{"compound": "Zr2VAl3", "space_group": "R-3m", "method": "HSE06", "average DOS within approximately ±0.4 eV of the Fermi level [states/eV per atom]": 0.612}
{"compound": "tetragonal CaRuRhAs2", "space_group": "I-4m2, no. 119", "system": "(100) surface plane, d_slab = 8.2 Å", "method": "LDA", "average DOS within approximately ±0.2 eV of the Fermi level [states/eV per atom]": 0.575}
{"compound": "hexagonal Zr2V3Pt", "space_group": "P6_3/mmc, no. 194", "system": "(10-10) surface plane, d_slab = 13.2 Å", "method": "HSE06", "average DOS within approximately ±0.2 eV of the Fermi level [states/eV per atom]": 0.705}
{"compound": "Ba2Au3Sn4As", "space_group": "P-4m2", "system": "neutral Au interstitial, 30-atom cell, from the pure elements", "method": "PBEsol", "ΔE_f [eV]": 0.52}
{"compound": "monoclinic ScWN3", "space_group": "P2_1/m, no. 11", "method": "PBEsol", "Hill shear modulus [GPa]": 56.81, "Young's modulus (Voigt–Reuss–Hill average) [GPa]": 150.2, "ν_H": 0.322, "longitudinal sound velocity v_l (polycrystalline) [km s⁻¹]": 5.747, "isotropic aggregate V_S [km s⁻¹]": 2.948}
{"compound": "tetragonal Ir3CuAl4", "space_group": "P4/mmm, no. 123", "method": "PBEsol", "remark": "without LO-TO splitting", "highest phonon wavenumber at q = 0 (without LO–TO splitting) [cm-1]": 433}
{"compound": "Cu4O3", "space_group": "I41/amd", "system": "Zn substituting for Cu (4-fold site), 1 in 16", "method": "r²SCAN", "average DOS within approximately ±0.4 eV of the Fermi level [states/eV per atom]": 0.134, "spin polarization ratio near the Fermi energy [%]": -9.46, "net magnetic moment of the simulation cell (spin only) [μ_B]": 6.937, "maximum spin magnetic moment on a single atom [μ_B]": 0.628}
{"compound": "monoclinic SnSi6C", "space_group": "Cm, no. 8", "system": "(010) surface plane, d_slab = 5.5 Å", "method": "TPSS", "electron affinity [eV]": 4.72}
{"compound": "triclinic SnSi6C2Ge5", "space_group": "P1, no. 1", "system": "neutral C vacancy (next to 3 Si and 1 Sn), 28 atoms per supercell", "method": "PBEsol", "average DOS within approximately ±0.4 eV of the Fermi level [states/eV per atom]": 0.222}
{"compound": "trigonal ScGaAl4N6", "space_group": "P3m1, no. 156", "system": "neutral Al vacancy (site 3 of 4), 36-atom simulation cell, with respect to the elemental phases", "method": "PET-OMat-S (machine-learned potential)", "ΔE_f [eV]": 8.86}
{"compound": "orthorhombic Sn4Sb3Te", "space_group": "Cmmm, no. 65", "system": "Se on the Te site, 1/4 substitution", "method": "r²SCAN", "average DOS within approximately ±0.4 eV of the Fermi level [states/eV per atom]": 0.448}
{"compound": "orthorhombic Cd2SeTe", "space_group": "Pmn2_1, no. 31", "system": "I on the Te site, 25% I-doped", "method": "r²SCAN", "a [Å]": 4.552, "lattice parameter b [Å]": 9.066, "unit cell dimension c [Å]": 6.405, "mean dopant–neighbour distance over the 4 closest atoms [Å]": 3.085, "volume change per atom [%]": 3.476}
{"compound": "tetragonal NbPd2Al", "space_group": "P4/mmm, no. 123", "system": "Si on the Al site, 1/8 substitution", "method": "HSE12s", "remark": "doubtful: the average over energy may be far from the value at the Fermi level itself, and can even change the other way", "average DOS within approximately ±0.4 eV of the Fermi level [states/eV per atom]": 0.505}
{"compound": "rhombohedral barium bismuthate", "space_group": "R-3, no. 148", "method": "HSE06", "theoretical largest gap near E_F [eV]": 1.024, "theoretical E_LUMO − E_HOMO [eV]": 1.024}
{"compound": "monoclinic MnCu2O5", "space_group": "C2/m, no. 12", "system": "neutral O vacancy (2-fold site), 32-atom simulation cell, with respect to the elemental phases", "method": "r²SCAN", "ΔE_f [eV]": 1.88}
{"compound": "tetragonal Mg3Zr", "space_group": "P4/mmm, no. 123", "method": "PBEsol", "average DOS within approximately ±0.4 eV of the Fermi level [states/eV per atom]": 0.609}